α-cristobalite SiO2(101) with 4.9 single silanols per nm², surface O atom (bonded to Si, and to Hf of the adsorbate; 0.3 Å below the adsorbate-free surface's top heavy atom) beside the adsorbed product of the step O-Hf(OMe)3* + H2O → O-Hf(OH)(OMe)2* + MeOH (earlier: Hf(OMe)4 monomer binds at O-H and loses OMe as MeOH), coverage 0.61 per nm² by PBEsol ΔSCF on r²SCAN+rVV10 geometries (remark: its lab check passed, but had no case like this; the product may have lower forms) → O 1s XPS peak position on a binding-energy scale zeroed at the adsorbate-free surface's vacuum level and calibrated with one measured line 537.03 eV, XPS chemical shift of O 1s from the substrate component -0.91 eV